DFT results

| crystal | symmetry | case | method | remark | result |
|---|---|---|---|---|---|
| (10-10) tellurium(VI) oxide surface | R-3c, no. 167 | 4.3 Å thick layer | HSE06 | - | distance between the film's outermost nuclei 5.083 Å; shortest distance between two atoms 1.751 Å |
| (110) Ca3PbH2 surface | Cmcm, no. 63 | 6.9 Å thick layer | r2SCAN | - | distance between the film's outermost nuclei 5.772 Å; shortest distance between two atoms 2.197 Å |
| (100) CsHSe surface | P21/m, no. 11 | 9.5 Å thick layer | HSE06 | - | distance between the film's outermost nuclei 7.097 Å; shortest distance between two atoms 1.470 Å |
| (100) Rb2PdH2 surface | I4/mmm, no. 139 | 10.6 Å thick layer | r2SCAN | - | distance between the film's outermost nuclei 8.553 Å; shortest distance between two atoms 1.681 Å |
| (111) Sc2CrH6 surface | Fm-3m, no. 225 | 15.0 Å thick layer | HSE06 | - | distance between the film's outermost nuclei 13.24 Å; shortest distance between two atoms 1.681 Å |
| (110) La4YCu5 surface | P4/mmm, no. 123 | 7.5 Å thick layer | r2SCAN | - | distance between the film's outermost nuclei 5.207 Å; shortest distance between two atoms 2.791 Å |
| (110) LiPdH surface | P4/mmm, no. 123 | 9.7 Å thick layer | r2SCAN | - | distance between the film's outermost nuclei 8.323 Å; shortest distance between two atoms 1.812 Å |
| Mg2RuH6 | Fm-3m | (111) surface, 3.8 Å film | HSE06 | - | distance between the film's outermost nuclei 2.134 Å; shortest distance between two atoms 1.682 Å |
| Cs2ThH2S4 | P-1 | (110) surface, 13.1 Å film | HSE06 | - | distance between the film's outermost nuclei 13.12 Å; shortest distance between two atoms 1.345 Å |
| (001) MgLa2 surface | Cmcm, no. 63 | 8.6 Å thick layer | r2SCAN | doubtful: the cells may differ in a second way, such as a distortion that only some of them made, so their differences needn't come from the stated change | distance between the film's outermost nuclei 5.890 Å |
| (11-20) ordered Rb0.8K0.2H surface | R-3m, no. 166 | 6.2 Å thick layer | HSE06 | - | distance between the film's outermost nuclei 4.101 Å; shortest distance between two atoms 2.789 Å |
| BaMgBiH | P4/nmm | (100) surface, 4.7 Å film | HSE06 | - | distance between the film's outermost nuclei 2.253 Å; shortest distance between two atoms 2.505 Å |
| (110) AgHS surface | Ama2, no. 40 | 10.8 Å thick layer | r2SCAN | - | distance between the film's outermost nuclei 10.67 Å; shortest distance between two atoms 1.344 Å |
| (101) strontium hydride fluoride surface | P4/nmm, no. 129 | 13.3 Å thick layer | HSE06 | - | distance between the film's outermost nuclei 11.85 Å; shortest distance between two atoms 2.488 Å |
| (001) BaH4O2Br2 surface | C2/c, no. 15 | 3.8 Å thick layer | HSE06 | - | distance between the film's outermost nuclei 3.388 Å; shortest distance between two atoms 0.964 Å |
| (110) K2NaIrH6 surface | Fm-3m, no. 225 | 8.5 Å thick layer | HSE06 | - | distance between the film's outermost nuclei 8.019 Å; shortest distance between two atoms 1.643 Å |
| (11-20) Ba2H3I surface | P-3m1, no. 164 | 11.1 Å thick layer | HSE06 | - | distance between the film's outermost nuclei 9.376 Å; shortest distance between two atoms 2.468 Å |
| (11-20) trigonal potassium hexahydridosilicate surface | - | 10.6 Å thick layer | HSE06 | - | distance between the film's outermost nuclei 10.01 Å; shortest distance between two atoms 1.551 Å |
| (110) Cs5HF4 surface | I4/m, no. 87 | 20.1 Å thick layer | HSE06 | - | distance between the film's outermost nuclei 19.18 Å; shortest distance between two atoms 2.788 Å |
| (110) TiVCrMn surface | P4mm, no. 99 | 4.1 Å thick layer | r2SCAN | doubtful: the cells may be in different spin or electronic states, so their differences needn't come from the stated change | distance between the film's outermost nuclei 2.340 Å; shortest distance between two atoms 2.223 Å |
| (110) Cs2KIrH6 surface | Fm-3m, no. 225 | 6.2 Å thick layer | HSE06 | - | distance between the film's outermost nuclei 4.852 Å; shortest distance between two atoms 1.650 Å |
| (110) SrHN surface | Cmcm, no. 63 | 12.0 Å thick layer | HSE06 | - | distance between the film's outermost nuclei 11.20 Å; shortest distance between two atoms 1.031 Å |
| (100) Rb2SiH5F surface | I4mm, no. 107 | 8.6 Å thick layer | HSE06 | - | distance between the film's outermost nuclei 7.910 Å; shortest distance between two atoms 1.568 Å |
| (11-20) LaAuAsH surface | P3m1, no. 156 | 8.7 Å thick layer | PBEsol | - | distance between the film's outermost nuclei 8.750 Å; shortest distance between two atoms 1.690 Å |
| (111) Ba2MgH6 surface | Fm-3m, no. 225 | 4.6 Å thick layer | HSE06 | - | distance between the film's outermost nuclei 2.077 Å; shortest distance between two atoms 1.952 Å |
| (100) Zr2PdH2 surface | I4/mmm, no. 139 | 7.9 Å thick layer | r2SCAN | - | distance between the film's outermost nuclei 6.684 Å; shortest distance between two atoms 1.953 Å |
| (100) Sc2Mn2CSi2 surface | I4/mmm, no. 139 | 9.4 Å thick layer | r2SCAN | doubtful | distance between the film's outermost nuclei 8.106 Å |
| (11-20) KNaPH surface | P3m1, no. 156 | 9.9 Å thick layer | HSE06 | - | distance between the film's outermost nuclei 7.724 Å; shortest distance between two atoms 1.437 Å |
| (001) europium dihydride surface | Pnma, no. 62 | 3.5 Å thick layer | PBEsol | - | distance between the film's outermost nuclei 2.205 Å; shortest distance between two atoms 2.298 Å |
| (010) Rb2H2Te surface | C2/c, no. 15 | 5.9 Å thick layer | HSE06 | - | distance between the film's outermost nuclei 5.306 Å; shortest distance between two atoms 0.749 Å |
| NaCaCoH6 | F-43m | (110) surface, 7.3 Å film | HSE06 | - | distance between the film's outermost nuclei 6.966 Å; shortest distance between two atoms 1.522 Å |
| (110) Mg5NiZn4 surface | P4/mmm, no. 123 | 4.5 Å thick layer | r2SCAN | doubtful: the cells may differ in a second way, such as a distortion that only some of them made, so their differences needn't come from the stated change | distance between the film's outermost nuclei 3.546 Å; shortest distance between two atoms 2.604 Å |